Calculations on MgCdFe15Ge7O32 (space group No. 160) with r2SCAN+U (remark: the magnetic order is undecided) yield a magnetic moment of 0.00 μB per atom.